Relaxed structures from a DFT study of Si2H6 adsorbed on Mo(110) precovered with 7.1 F per nm²

They can include metastable forms and reference structures, such as a clean host or a free molecule. Learned potentials proposed many of the starting structures, and made any amorphous part.

A slab (F8H6Mo64Si2), relaxed in rev-vdW-DF2 with the first 32 atoms held:
80
Lattice="10.9074 0 0 -3.6358 10.2836 0 0 0 25" pbc="T T F"
Mo 0 0 6
Mo 2.727 0 6
Mo 5.454 0 6
Mo 8.181 0 6
Mo -0.909 2.571 6
Mo 1.818 2.571 6
Mo 4.545 2.571 6
Mo 7.272 2.571 6
Mo -1.818 5.142 6
Mo 0.909 5.142 6
Mo 3.636 5.142 6
Mo 6.363 5.142 6
Mo -2.727 7.713 6
Mo 0 7.713 6
Mo 2.727 7.713 6
Mo 5.454 7.713 6
Mo 0.909 1.285 8.226
Mo 3.636 1.285 8.226
Mo 6.363 1.285 8.226
Mo 9.089 1.285 8.226
Mo 0 3.856 8.226
Mo 2.727 3.856 8.226
Mo 5.454 3.856 8.226
Mo 8.181 3.856 8.226
Mo -0.909 6.427 8.226
Mo 1.818 6.427 8.226
Mo 4.545 6.427 8.226
Mo 7.272 6.427 8.226
Mo -1.818 8.998 8.226
Mo 0.909 8.998 8.226
Mo 3.636 8.998 8.226
Mo 6.363 8.998 8.226
Mo 5.454 0.024 10.442
Mo 8.187 0.04 10.445
Mo 0.898 5.099 10.447
Mo 3.631 5.125 10.437
Mo 9.061 5.133 10.421
Mo 0.002 7.694 10.41
Mo 2.715 7.709 10.424
Mo 5.465 7.739 10.442
Mo -0.888 2.547 10.482
Mo 1.851 2.54 10.535
Mo 4.548 2.578 10.545
Mo 7.25 2.603 10.521
Mo 6.375 5.153 10.451
Mo -2.725 7.712 10.474
Mo -0.912 10.278 10.463
Mo 7.276 10.267 10.494
Mo 9.09 1.287 12.579
Mo -0.073 3.892 12.591
Mo -0.855 6.355 12.605
Mo 1.905 6.394 12.647
Mo 4.616 6.455 12.57
Mo -1.821 8.93 12.565
Mo 0.832 8.97 12.591
Mo 3.613 9.031 12.603
Mo 6.327 8.998 12.649
Mo 6.345 1.185 12.727
Mo 0.977 1.253 12.736
Mo 2.779 3.926 12.723
Mo 8.27 3.86 12.668
Mo 5.377 4.007 12.718
Mo 7.298 6.431 12.657
Mo 3.67 1.129 12.778
F 10.282 0.469 14.138
F 7.817 2.125 14.093
F 1.182 3.222 14.125
F 7.05 4.693 14.17
F 7.553 8.151 14.157
F 2.294 0.901 14.353
F 5.091 1.349 14.357
F 4.069 3.754 14.368
H 4.835 6.543 14.408
H -1.164 6.624 14.395
H 0.57 9.023 14.426
Si 0.41 7.33 14.518
Si 3.292 7.311 14.532
H 3.658 8.966 14.459
H 0.382 7.333 16.009
H 3.241 7.301 16.024

A slab (F8Mo64), relaxed in rev-vdW-DF2 with the first 32 atoms held:
72
Lattice="10.9074 0 0 -3.6358 10.2836 0 0 0 25" pbc="T T F"
Mo 0 0 6
Mo 2.727 0 6
Mo 5.454 0 6
Mo 8.181 0 6
Mo -0.909 2.571 6
Mo 1.818 2.571 6
Mo 4.545 2.571 6
Mo 7.272 2.571 6
Mo -1.818 5.142 6
Mo 0.909 5.142 6
Mo 3.636 5.142 6
Mo 6.363 5.142 6
Mo -2.727 7.713 6
Mo 0 7.713 6
Mo 2.727 7.713 6
Mo 5.454 7.713 6
Mo 0.909 1.285 8.226
Mo 3.636 1.285 8.226
Mo 6.363 1.285 8.226
Mo 9.089 1.285 8.226
Mo 0 3.856 8.226
Mo 2.727 3.856 8.226
Mo 5.454 3.856 8.226
Mo 8.181 3.856 8.226
Mo -0.909 6.427 8.226
Mo 1.818 6.427 8.226
Mo 4.545 6.427 8.226
Mo 7.272 6.427 8.226
Mo -1.818 8.998 8.226
Mo 0.909 8.998 8.226
Mo 3.636 8.998 8.226
Mo 6.363 8.998 8.226
Mo 5.433 0.017 10.44
Mo 0.922 5.11 10.448
Mo 3.65 5.135 10.436
Mo 9.08 5.149 10.433
Mo 6.385 5.152 10.441
Mo -0.007 7.708 10.433
Mo 2.728 7.708 10.42
Mo 5.465 7.716 10.447
Mo -0.917 10.278 10.448
Mo 8.177 0.02 10.457
Mo -0.893 2.549 10.479
Mo 1.852 2.543 10.539
Mo 7.252 2.599 10.514
Mo -2.729 7.725 10.474
Mo 7.269 10.268 10.495
Mo 4.548 2.579 10.561
Mo 4.51 6.495 12.544
Mo 0.873 8.933 12.538
Mo 3.607 9.015 12.55
Mo 9.089 1.288 12.585
Mo -0.095 3.919 12.608
Mo -0.81 6.354 12.568
Mo 1.858 6.411 12.568
Mo 7.271 6.418 12.627
Mo -1.784 8.894 12.576
Mo 6.362 1.147 12.725
Mo 0.973 1.232 12.703
Mo 8.277 3.852 12.688
Mo 2.77 3.961 12.713
Mo 5.374 4.087 12.691
Mo 6.28 8.977 12.675
Mo 3.651 1.083 12.755
F 10.283 0.436 14.124
F 7.807 2.133 14.097
F 1.198 3.242 14.106
F 7.6 8.144 14.123
F 7.051 4.741 14.166
F 2.271 0.901 14.334
F 5.064 1.304 14.326
F 4.08 3.75 14.336
